Relaxed structures from a DFT study of interstitial Mg at the perfect screw dislocation in BN (F-43m)

They can include metastable forms and reference structures, such as a clean host or a free molecule. Learned potentials proposed many of the starting structures, and made any amorphous part.

The defect in the perfect supercell (B288MgN288, charge -2), relaxed in r2SCAN:
577
Lattice="13.2641 -12.5055 0 13.2641 12.5055 0 0 0 10.2107" pbc="T T T"
B 14.741 -10.413 0
N 14.739 -8.851 0
N 10.315 -8.834 0.001
B 11.792 -8.319 0.001
B 16.21 -8.337 0.001
N 11.79 -6.762 0
N 16.209 -6.773 0.002
B 17.678 -6.258 0.005
B 8.84 -6.242 -0.001
B 13.264 -6.246 0
N 8.84 -4.684 -0.001
N 13.265 -4.686 0
N 17.677 -4.691 0.005
B 10.315 -4.165 -0.001
B 14.738 -4.167 0.001
B 19.134 -4.169 0.018
N 10.316 -2.608 0
N 14.74 -2.608 0
N 19.159 -2.602 0.001
N 23.599 -2.563 0.01
B 7.366 -2.087 -0.001
B 11.791 -2.088 0.001
B 16.212 -2.084 0.001
B 20.627 -2.065 0.009
N 2.947 -0.52 -0.001
N 7.366 -0.529 0
N 11.793 -0.532 0.002
N 16.214 -0.523 0
N 20.631 -0.499 0.003
B 4.419 -0.003 -0.001
B 8.842 -0.011 0.002
B 13.268 -0.012 0.002
B 17.685 0.004 0
B 22.09 0.077 0.027
N 8.841 1.545 0.003
N 13.271 1.543 0.004
N 4.419 1.559 0
N 17.686 1.565 -0.001
N 22.096 1.614 0.013
B 5.892 2.073 0.001
B 10.319 2.059 0.004
B 14.741 2.075 0.002
B 19.156 2.095 0
B 23.581 2.12 0.005
N 5.89 3.636 0.002
N 10.321 3.611 0.01
N 14.744 3.636 0.003
B 7.364 4.143 0.002
B 11.804 4.124 0.017
B 16.213 4.165 0
B 20.628 4.186 0
N 7.361 5.712 0.005
N 11.805 5.674 0.036
N 16.214 5.729 0
B 8.842 6.191 0.007
B 13.273 6.229 0.008
N 8.842 7.791 0.004
N 13.273 7.808 0.004
B 14.744 8.334 0
B 11.813 10.441 -0.001
B 10.377 8.247 0.132
B 12.529 -10.407 1.276
N 16.948 -8.858 1.277
N 12.527 -8.846 1.275
B 9.576 -8.317 1.278
B 14.001 -8.33 1.276
N 9.577 -6.761 1.276
N 14.001 -6.769 1.276
N 18.421 -6.777 1.278
B 15.474 -6.251 1.278
B 6.628 -6.244 1.275
B 11.052 -6.243 1.276
N 6.629 -4.684 1.275
N 11.053 -4.685 1.276
N 15.474 -4.689 1.278
N 19.896 -4.692 1.278
B 8.103 -4.165 1.275
B 12.528 -4.167 1.277
B 16.944 -4.168 1.281
B 21.364 -4.168 1.294
N 3.683 -2.604 1.274
N 8.104 -2.606 1.276
N 12.529 -2.609 1.277
N 16.95 -2.605 1.278
N 21.374 -2.601 1.273
B 5.156 -2.085 1.275
B 9.579 -2.087 1.277
B 14.003 -2.089 1.277
B 18.42 -2.08 1.28
B 22.842 -2.063 1.287
N 0.738 -0.514 1.274
N 5.156 -0.523 1.276
N 9.58 -0.53 1.277
N 14.005 -0.531 1.277
N 18.422 -0.517 1.277
N 22.84 -0.495 1.276
B 2.212 0.004 1.276
B 6.631 -0.006 1.276
B 11.056 -0.013 1.278
B 15.477 -0.004 1.277
B 19.891 0.014 1.28
B 24.32 0.021 1.276
N 11.058 1.544 1.28
N 2.211 1.567 1.276
N 6.631 1.555 1.277
N 15.479 1.557 1.277
N 19.892 1.577 1.278
N 24.317 1.583 1.275
B 3.684 2.083 1.276
B 8.106 2.069 1.278
B 12.536 2.062 1.282
B 16.949 2.084 1.276
B 21.361 2.117 1.283
N 8.106 3.632 1.279
N 12.538 3.617 1.285
N 16.95 3.647 1.275
N 21.364 3.671 1.279
B 9.585 4.141 1.284
B 5.157 4.162 1.278
B 14.008 4.153 1.28
B 18.42 4.175 1.276
N 9.584 5.71 1.285
N 14.01 5.721 1.279
N 18.422 5.736 1.274
B 6.631 6.241 1.282
B 11.071 6.199 1.3
B 15.479 6.248 1.277
N 11.078 7.789 1.322
N 15.478 7.815 1.276
B 12.556 8.335 1.288
B 16.948 8.338 1.275
N 12.533 9.905 1.276
B 14.006 10.426 1.276
N 25.053 -0.507 2.549
B 13.265 -12.496 2.552
N 13.264 -10.932 2.55
B 14.738 -10.416 2.551
N 14.738 -8.853 2.552
N 10.314 -8.842 2.551
B 11.789 -8.325 2.551
B 16.211 -8.336 2.553
N 7.364 -6.761 2.551
N 11.789 -6.765 2.552
N 16.211 -6.773 2.553
B 17.684 -6.255 2.554
B 8.839 -6.242 2.551
B 13.263 -6.247 2.553
N 8.84 -4.684 2.552
N 13.264 -4.688 2.553
N 17.686 -4.69 2.554
B 5.892 -4.165 2.551
B 10.315 -4.165 2.553
B 14.737 -4.168 2.553
B 19.158 -4.168 2.558
N 5.893 -2.604 2.551
N 10.316 -2.608 2.553
N 14.74 -2.608 2.553
N 19.161 -2.603 2.553
N 23.581 -2.595 2.552
B 2.947 -2.082 2.552
B 7.367 -2.085 2.552
B 11.791 -2.089 2.553
B 16.212 -2.084 2.554
B 20.633 -2.076 2.557
N 2.947 -0.519 2.551
N 7.368 -0.526 2.552
N 11.793 -0.532 2.553
N 16.213 -0.523 2.553
N 20.631 -0.511 2.551
B 4.42 -0.001 2.552
B 8.842 -0.008 2.553
B 13.268 -0.011 2.554
B 17.684 0.003 2.553
B 22.103 0.023 2.553
N 13.272 1.544 2.553
N 4.421 1.562 2.552
N 8.844 1.552 2.554
N 17.684 1.566 2.552
N 22.101 1.586 2.55
B 5.894 2.078 2.553
B 10.321 2.069 2.556
B 14.741 2.076 2.553
B 19.154 2.095 2.553
B 23.578 2.104 2.552
N 5.894 3.642 2.553
N 10.321 3.629 2.555
N 14.745 3.638 2.552
N 19.156 3.657 2.552
B 11.802 4.146 2.56
B 7.37 4.157 2.556
B 16.213 4.167 2.552
B 20.627 4.187 2.552
N 7.37 5.724 2.555
N 11.8 5.711 2.554
N 16.217 5.73 2.55
B 8.849 6.237 2.563
B 13.273 6.24 2.558
B 17.685 6.255 2.551
N 8.847 7.812 2.555
N 13.274 7.814 2.554
N 17.685 7.818 2.551
B 10.323 8.335 2.585
B 14.743 8.336 2.554
N 14.739 9.904 2.551
B 11.794 10.431 2.555
B 12.527 -10.407 3.826
N 16.947 -8.858 3.828
N 12.526 -8.846 3.827
B 9.575 -8.319 3.825
B 14.001 -8.33 3.828
N 9.577 -6.761 3.827
N 14.001 -6.769 3.828
N 18.42 -6.777 3.829
B 15.474 -6.251 3.828
B 6.627 -6.243 3.827
B 11.052 -6.243 3.828
N 6.629 -4.684 3.828
N 11.052 -4.685 3.828
N 15.475 -4.689 3.829
N 19.898 -4.692 3.831
B 8.103 -4.164 3.828
B 12.527 -4.167 3.828
B 16.948 -4.168 3.829
B 21.375 -4.171 3.835
N 3.683 -2.603 3.827
N 8.104 -2.606 3.828
N 12.528 -2.608 3.829
N 16.95 -2.605 3.829
N 21.372 -2.599 3.829
B 5.155 -2.084 3.828
B 9.579 -2.087 3.828
B 14.003 -2.088 3.829
B 18.423 -2.081 3.83
B 22.844 -2.061 3.831
N 0.737 -0.511 3.826
N 5.157 -0.522 3.828
N 9.58 -0.53 3.828
N 14.004 -0.529 3.829
N 18.422 -0.517 3.828
N 22.839 -0.494 3.82
B 2.21 0.004 3.827
B 6.63 -0.005 3.828
B 11.056 -0.01 3.829
B 15.476 -0.003 3.829
B 19.892 0.01 3.827
B 24.316 0.021 3.826
N 11.058 1.545 3.827
N 2.21 1.568 3.827
N 6.63 1.556 3.829
N 15.477 1.558 3.829
N 19.892 1.575 3.826
N 24.315 1.583 3.825
B 3.684 2.084 3.828
B 8.107 2.073 3.83
B 12.534 2.069 3.826
B 16.948 2.086 3.829
B 21.363 2.111 3.823
N 8.105 3.635 3.829
N 12.539 3.617 3.822
N 16.949 3.648 3.828
N 21.364 3.668 3.824
B 5.157 4.163 3.829
B 9.586 4.151 3.833
B 14.005 4.16 3.827
B 18.419 4.175 3.828
N 9.583 5.716 3.831
N 14.016 5.725 3.822
N 18.42 5.737 3.828
B 6.63 6.244 3.831
B 15.475 6.249 3.826
N 11.059 7.82 3.829
N 15.479 7.817 3.826
B 12.531 8.338 3.834
B 16.947 8.338 3.828
N 12.528 9.912 3.827
B 14.001 10.428 3.829
B 11.077 6.227 3.861
B 13.266 -12.488 5.103
N 13.265 -10.926 5.103
B 14.739 -10.412 5.104
N 14.738 -8.851 5.104
N 10.314 -8.836 5.101
B 11.79 -8.321 5.103
B 16.21 -8.336 5.104
N 7.364 -6.761 5.103
N 11.79 -6.763 5.103
N 16.21 -6.773 5.104
B 17.681 -6.256 5.104
B 8.839 -6.241 5.103
B 13.264 -6.246 5.104
N 8.84 -4.684 5.104
N 13.264 -4.687 5.104
N 17.684 -4.691 5.104
B 5.891 -4.165 5.104
B 10.315 -4.165 5.104
B 14.737 -4.167 5.105
B 19.155 -4.171 5.103
N 5.891 -2.605 5.104
N 10.316 -2.607 5.105
N 14.74 -2.607 5.105
N 19.161 -2.603 5.105
N 23.577 -2.563 5.098
B 2.944 -2.082 5.103
B 7.365 -2.087 5.104
B 11.791 -2.087 5.105
B 16.211 -2.084 5.104
B 20.636 -2.076 5.104
N 2.947 -0.518 5.103
N 7.366 -0.528 5.104
N 11.793 -0.531 5.105
N 16.213 -0.522 5.105
N 20.63 -0.506 5.1
N 25.054 -0.492 5.101
B 4.419 -0.002 5.104
B 8.842 -0.009 5.105
B 13.267 -0.008 5.105
B 17.684 0.004 5.104
B 22.098 0.05 5.088
N 8.841 1.546 5.104
N 13.27 1.547 5.104
N 4.419 1.56 5.104
N 17.684 1.566 5.104
N 22.097 1.603 5.091
B 5.891 2.075 5.105
B 10.321 2.067 5.101
B 14.739 2.079 5.105
B 19.155 2.096 5.101
B 23.577 2.114 5.097
N 5.889 3.638 5.105
N 10.32 3.617 5.098
N 14.741 3.64 5.104
N 19.156 3.657 5.103
B 7.363 4.149 5.106
B 11.8 4.172 5.097
B 16.21 4.168 5.104
B 20.627 4.186 5.101
N 7.358 5.718 5.104
N 11.824 5.683 5.057
N 16.212 5.731 5.104
B 8.843 6.215 5.103
B 13.237 6.232 5.101
B 17.681 6.255 5.104
N 8.85 7.807 5.107
N 13.273 7.821 5.097
N 17.683 7.818 5.104
B 14.735 8.336 5.101
B 10.331 8.361 5.101
N 14.738 9.907 5.103
B 11.791 10.446 5.104
N 22.823 -0.43 6.346
N 11.11 7.884 6.286
B 12.533 -10.394 6.378
N 16.946 -8.859 6.38
N 12.529 -8.838 6.379
B 9.577 -8.315 6.377
B 14.003 -8.325 6.38
N 9.577 -6.759 6.379
N 14.002 -6.766 6.38
N 18.414 -6.782 6.381
B 6.627 -6.244 6.38
B 11.052 -6.242 6.379
B 15.474 -6.25 6.381
N 6.628 -4.685 6.38
N 11.053 -4.684 6.38
N 15.474 -4.688 6.38
N 19.887 -4.697 6.379
B 8.102 -4.165 6.38
B 12.528 -4.166 6.381
B 16.944 -4.169 6.378
B 21.364 -4.185 6.358
N 3.68 -2.605 6.38
N 8.103 -2.607 6.381
N 12.528 -2.608 6.381
N 16.949 -2.605 6.38
N 21.379 -2.596 6.387
B 5.153 -2.086 6.38
B 9.579 -2.087 6.381
B 14.003 -2.087 6.381
B 18.42 -2.08 6.377
B 22.854 -1.991 6.366
N 0.745 -0.499 6.378
N 5.154 -0.526 6.38
N 9.579 -0.531 6.381
N 14.004 -0.528 6.381
N 18.422 -0.516 6.379
B 2.213 0.008 6.378
B 6.627 -0.01 6.381
B 11.055 -0.011 6.381
B 15.476 -0.002 6.381
B 19.892 0.017 6.373
B 24.322 0.054 6.371
N 6.624 1.546 6.381
N 11.056 1.544 6.38
N 2.213 1.571 6.379
N 15.477 1.559 6.381
N 19.892 1.579 6.377
N 24.319 1.605 6.375
B 3.683 2.083 6.38
B 8.097 2.058 6.381
B 12.532 2.069 6.377
B 16.947 2.086 6.38
B 21.361 2.121 6.369
N 8.089 3.605 6.381
N 12.536 3.618 6.377
N 16.948 3.648 6.381
N 21.364 3.673 6.376
B 9.57 4.111 6.364
B 5.152 4.157 6.381
B 13.999 4.157 6.379
B 18.418 4.175 6.38
N 9.511 5.625 6.36
N 14.002 5.719 6.379
N 18.419 5.736 6.38
B 6.621 6.23 6.381
B 15.468 6.248 6.378
N 15.472 7.815 6.379
B 16.943 8.337 6.379
B 12.531 8.36 6.365
N 12.535 9.941 6.379
B 14 10.439 6.378
B 10.889 6.262 6.669
B 10.403 7.502 7.513
B 19.137 -4.169 7.641
N 23.596 -2.24 7.628
B 20.623 -2.064 7.638
B 22.09 0.084 7.625
N 22.097 1.617 7.647
B 8.814 6.14 7.647
N 8.769 7.689 7.622
B 11.799 10.512 7.639
B 13.283 -12.46 7.654
N 13.279 -10.906 7.656
B 14.745 -10.404 7.656
N 10.316 -8.831 7.655
N 14.742 -8.845 7.657
B 11.793 -8.316 7.655
B 16.211 -8.334 7.657
N 7.365 -6.762 7.656
N 11.791 -6.761 7.657
N 16.21 -6.772 7.658
B 17.678 -6.259 7.656
B 8.839 -6.242 7.656
B 13.265 -6.244 7.657
N 8.84 -4.684 7.657
N 13.265 -4.686 7.657
N 17.678 -4.691 7.655
B 5.89 -4.167 7.656
B 10.315 -4.165 7.657
B 14.737 -4.167 7.657
N 5.891 -2.607 7.657
N 10.316 -2.608 7.658
N 14.74 -2.607 7.658
N 19.156 -2.603 7.654
B 2.943 -2.084 7.656
B 7.365 -2.087 7.657
B 11.79 -2.088 7.657
B 16.212 -2.083 7.657
N 2.945 -0.52 7.656
N 7.365 -0.53 7.658
N 11.792 -0.531 7.658
N 16.214 -0.522 7.658
N 20.632 -0.496 7.651
N 25.093 -0.431 7.656
B 4.417 -0.005 7.657
B 8.84 -0.013 7.658
B 13.266 -0.008 7.658
B 17.685 0.004 7.656
N 8.839 1.541 7.659
N 13.268 1.547 7.658
N 4.415 1.555 7.657
N 17.686 1.566 7.657
B 5.886 2.066 7.658
B 10.317 2.06 7.659
B 14.739 2.077 7.658
B 19.156 2.096 7.655
B 23.583 2.126 7.651
N 5.88 3.623 7.659
N 10.317 3.607 7.659
N 14.74 3.638 7.659
N 19.157 3.657 7.656
B 7.349 4.125 7.659
B 11.814 4.111 7.659
B 16.209 4.167 7.657
B 20.628 4.187 7.655
N 11.845 5.625 7.707
N 7.328 5.676 7.668
N 16.21 5.73 7.657
B 13.27 6.217 7.656
B 17.681 6.255 7.656
N 13.26 7.806 7.652
N 17.681 7.817 7.656
B 14.733 8.333 7.652
N 14.734 9.903 7.655
Mg 9.766 8.914 8.616
B 12.54 -10.387 8.933
N 16.944 -8.862 8.935
N 12.532 -8.834 8.934
B 9.577 -8.315 8.933
B 14.005 -8.323 8.934
N 9.578 -6.76 8.933
N 14.003 -6.765 8.934
N 18.407 -6.788 8.938
B 6.628 -6.245 8.932
B 11.053 -6.242 8.934
B 15.475 -6.25 8.934
N 6.628 -4.685 8.933
N 11.053 -4.684 8.934
N 15.475 -4.688 8.934
N 19.844 -4.717 8.941
B 8.103 -4.165 8.933
B 12.528 -4.166 8.934
B 16.944 -4.167 8.935
N 3.681 -2.606 8.932
N 8.103 -2.607 8.934
N 12.529 -2.608 8.934
N 16.95 -2.605 8.934
N 21.352 -2.565 8.925
B 5.154 -2.086 8.933
B 9.578 -2.089 8.934
B 14.003 -2.087 8.935
B 18.42 -2.08 8.933
B 22.865 -1.764 8.895
N 0.74 -0.508 8.932
N 5.154 -0.526 8.934
N 9.579 -0.532 8.935
N 14.004 -0.529 8.935
N 18.424 -0.516 8.933
B 2.212 0.004 8.933
B 6.628 -0.01 8.934
B 11.055 -0.013 8.936
B 15.476 -0.004 8.934
B 19.892 0.017 8.932
B 24.353 0.084 8.931
N 6.626 1.548 8.935
N 11.056 1.54 8.938
N 2.211 1.568 8.934
N 15.478 1.558 8.935
N 19.894 1.578 8.933
N 24.329 1.617 8.935
B 3.682 2.081 8.934
B 8.102 2.06 8.936
B 12.534 2.058 8.94
B 16.948 2.085 8.934
B 21.361 2.12 8.934
N 8.096 3.613 8.938
N 12.539 3.604 8.947
N 16.949 3.647 8.934
N 21.365 3.671 8.933
B 9.576 4.114 8.943
B 5.149 4.151 8.935
B 14.005 4.15 8.939
B 18.419 4.174 8.933
N 14.01 5.718 8.941
N 18.42 5.736 8.932
B 6.607 6.202 8.937
B 15.475 6.247 8.935
N 15.473 7.814 8.932
B 12.552 8.319 8.926
B 16.945 8.337 8.932
N 12.517 9.908 8.927
B 14 10.427 8.928
B 21.228 -4.257 8.951
N 22.83 -0.346 8.955
N 9.566 5.656 8.96
B 11.083 6.138 8.956
N 11.123 7.687 8.979
B 13.272 -12.49 10.208
N 13.268 -10.926 10.209
N 7.365 -6.762 10.209
B 5.892 -4.166 10.209
N 5.892 -2.606 10.209
B 2.946 -2.084 10.208
N 25.059 -0.494 10.206
N 19.157 3.656 10.21
B 17.684 6.255 10.209
N 17.683 7.817 10.208
N 14.736 9.902 10.208
